Calculated properties

Q: What does DFT (r2SCAN) give for tetragonal ZrPd₉Sn₂ in P4/mmm, no. 123 (remark: metallic, and in good metals electrons carry most of the heat)?
A: The K/μ is 2.46, the longitudinal elastic wave velocity (vl) is 4.88 km/s, the shear-wave speed cs is 2.51 km/s, the Debye velocity is 2.81 km/s, the TD is 332 K and the glass limit of κ_lat is 0.87 W/(m K).

Task: estimate the DFT (r2SCAN) result for monoclinic Bi₃CuO₆ in P2/m, no. 10.
Answer: K/μ 2.55, longitudinal elastic wave velocity (vl) 3.99 km/s, shear-wave speed cs 2.02 km/s, Debye velocity 2.27 km/s, TD 276 K and glass limit of κ_lat 0.75 W/(m K)

Q: What does DFT (r2SCAN) give for triclinic Sr(PF₆)F in P1̄, no. 2?
A: The K/μ is 2.52, the longitudinal elastic wave velocity (vl) is 3.83 km/s, the shear-wave speed cs is 1.95 km/s, the Debye velocity is 2.19 km/s, the TD is 276 K and the glass limit of κ_lat is 0.78 W/(m K).

Task: estimate the DFT (r2SCAN) result for monoclinic BaMg₂Al₂N₄ in Cm, no. 8.
Answer: K/μ 1.45, longitudinal elastic wave velocity (vl) 7.86 km/s, shear-wave speed cs 4.71 km/s, Debye velocity 5.21 km/s, TD 663 K and glass limit of κ_lat 1.8 W/(m K)

Task: estimate the DFT (r2SCAN) result for hexagonal Zr₂Al₃C₄ in P6₃/mmc, no. 194 (remark: metallic, and in good metals electrons carry most of the heat).
Answer: K/μ 1.24, longitudinal elastic wave velocity (vl) 9.34 km/s, shear-wave speed cs 5.82 km/s, Debye velocity 6.42 km/s, TD 835 K and glass limit of κ_lat 2.2 W/(m K)

Task: estimate the DFT (r2SCAN) result for Pd8Au2Te in C2/m (remark: metallic, and in good metals electrons carry most of the heat).
Answer: K/μ 4.93, longitudinal elastic wave velocity (vl) 4.01 km/s, shear-wave speed cs 1.60 km/s, Debye velocity 1.82 km/s, TD 215 K and glass limit of κ_lat 0.63 W/(m K)

Task: estimate the DFT (r2SCAN) result for monoclinic V₈C₃N₂ in C2/m, no. 12 (remark: metallic, and in good metals electrons carry most of the heat).
Answer: K/μ 1.90, longitudinal elastic wave velocity (vl) 8.31 km/s, shear-wave speed cs 4.62 km/s, Debye velocity 5.15 km/s, TD 707 K and glass limit of κ_lat 2.1 W/(m K)

Q: What does r2SCAN+rVV10 give for monoclinic BiSn₃S₆ in P2₁/m, no. 11 (remark: metallic, and in good metals electrons carry most of the heat)?
A: The K/μ is 2.11, the longitudinal elastic wave velocity (vl) is 3.30 km/s, the shear-wave speed cs is 1.78 km/s, the Debye velocity is 1.99 km/s, the TD is 204 K and the glass limit of κ_lat is 0.45 W/(m K).

Task: estimate the r2SCAN+rVV10 result for tetragonal BaMgBiF in P4/nmm, no. 129.
Answer: K/μ 1.64, longitudinal elastic wave velocity (vl) 3.51 km/s, shear-wave speed cs 2.04 km/s, Debye velocity 2.26 km/s, TD 226 K and glass limit of κ_lat 0.48 W/(m K)

Q: What does DFT (r2SCAN) give for hexagonal Nb₄InC₂As in P6̄m2, no. 187 (remark: metallic, and in good metals electrons carry most of the heat)?
A: The K/μ is 1.76, the longitudinal elastic wave velocity (vl) is 6.32 km/s, the shear-wave speed cs is 3.59 km/s, the Debye velocity is 3.99 km/s, the TD is 481 K and the glass limit of κ_lat is 1.2 W/(m K).

Task: estimate the DFT (r2SCAN) result for orthorhombic Sr₄Pd₃Ge in Pmm2, no. 25 (remark: metallic, and in good metals electrons carry most of the heat).
Answer: K/μ 2.58, longitudinal elastic wave velocity (vl) 3.27 km/s, shear-wave speed cs 1.65 km/s, Debye velocity 1.86 km/s, TD 181 K and glass limit of κ_lat 0.39 W/(m K)

Task: estimate the DFT (r2SCAN) result for Sc5Co4Ru in P4/mmm (remark: metallic, and in good metals electrons carry most of the heat).
Answer: K/μ 1.61, longitudinal elastic wave velocity (vl) 5.73 km/s, shear-wave speed cs 3.34 km/s, Debye velocity 3.70 km/s, TD 440 K and glass limit of κ_lat 1.1 W/(m K)

Q: What does DFT (r2SCAN) give for triclinic MnGa₂Se₃S in P1, no. 1?
A: The K/μ is 1.83, the longitudinal elastic wave velocity (vl) is 3.93 km/s, the shear-wave speed cs is 2.21 km/s, the Debye velocity is 2.46 km/s, the TD is 252 K and the glass limit of κ_lat is 0.55 W/(m K).

Q: What does DFT (r2SCAN) give for hexagonal EuCdPb in P6₃mc, no. 186 (remark: metallic, and in good metals electrons carry most of the heat)?
A: The K/μ is 1.49, the longitudinal elastic wave velocity (vl) is 2.95 km/s, the shear-wave speed cs is 1.76 km/s, the Debye velocity is 1.95 km/s, the TD is 188 K and the glass limit of κ_lat is 0.38 W/(m K).

Task: estimate the DFT (r2SCAN) result for Li6UO6 in R-3m.
Answer: K/μ 2.00, longitudinal elastic wave velocity (vl) 5.78 km/s, shear-wave speed cs 3.17 km/s, Debye velocity 3.53 km/s, TD 467 K and glass limit of κ_lat 1.3 W/(m K)

Task: estimate the r2SCAN+rVV10 result for AgCuCdSnSe4 in I-4.
Answer: K/μ 3.60, longitudinal elastic wave velocity (vl) 3.70 km/s, shear-wave speed cs 1.67 km/s, Debye velocity 1.88 km/s, TD 189 K and glass limit of κ_lat 0.45 W/(m K)

Task: estimate the DFT (r2SCAN) result for tetragonal Sr₂Pd₄CuSi₃ in P4̄m2, no. 115 (remark: metallic, and in good metals electrons carry most of the heat).
Answer: K/μ 3.37, longitudinal elastic wave velocity (vl) 4.66 km/s, shear-wave speed cs 2.15 km/s, Debye velocity 2.42 km/s, TD 273 K and glass limit of κ_lat 0.71 W/(m K)

Task: estimate the DFT (r2SCAN) result for monoclinic AgZnF₄ in P2₁/c, no. 14.
Answer: K/μ 3.66, longitudinal elastic wave velocity (vl) 4.69 km/s, shear-wave speed cs 2.10 km/s, Debye velocity 2.37 km/s, TD 301 K and glass limit of κ_lat 0.90 W/(m K)

Task: estimate the DFT (r2SCAN) result for rhombohedral Sr₃Rh₇Zn₂ in R3̄m, no. 166 (remark: metallic, and in good metals electrons carry most of the heat).
Answer: K/μ 2.63, longitudinal elastic wave velocity (vl) 4.69 km/s, shear-wave speed cs 2.35 km/s, Debye velocity 2.64 km/s, TD 300 K and glass limit of κ_lat 0.76 W/(m K)

Q: What does DFT (r2SCAN) give for tetragonal HfTiIr₂Cu₂Ga₂ in P4̄m2, no. 115 (remark: metallic, and in good metals electrons carry most of the heat)?
A: The K/μ is 5.26, the longitudinal elastic wave velocity (vl) is 4.38 km/s, the shear-wave speed cs is 1.70 km/s, the Debye velocity is 1.93 km/s, the TD is 235 K and the glass limit of κ_lat is 0.72 W/(m K).

Task: estimate the r2SCAN+rVV10 result for BaPd2As in I41/amd (remark: metallic, and in good metals electrons carry most of the heat).
Answer: K/μ 4.12, longitudinal elastic wave velocity (vl) 3.82 km/s, shear-wave speed cs 1.63 km/s, Debye velocity 1.85 km/s, TD 183 K and glass limit of κ_lat 0.44 W/(m K)

Task: estimate the DFT (r2SCAN) result for tetragonal Ir₃PtAl₄ in P4/mmm, no. 123 (remark: metallic, and in good metals electrons carry most of the heat).
Answer: K/μ 2.24, longitudinal elastic wave velocity (vl) 5.32 km/s, shear-wave speed cs 2.81 km/s, Debye velocity 3.14 km/s, TD 391 K and glass limit of κ_lat 1.1 W/(m K)

Q: What does DFT (r2SCAN) give for tetragonal Ni₄Ir in I4/m, no. 87 (remark: metallic, and in good metals electrons carry most of the heat)?
A: The K/μ is 2.26, the longitudinal elastic wave velocity (vl) is 5.53 km/s, the shear-wave speed cs is 2.92 km/s, the Debye velocity is 3.26 km/s, the TD is 431 K and the glass limit of κ_lat is 1.2 W/(m K).

Q: What does DFT (r2SCAN) give for cubic HfCoRuGa in F4̄3m, no. 216?
A: The K/μ is 1.96, the longitudinal elastic wave velocity (vl) is 5.41 km/s, the shear-wave speed cs is 2.98 km/s, the Debye velocity is 3.32 km/s, the TD is 408 K and the glass limit of κ_lat is 1.1 W/(m K).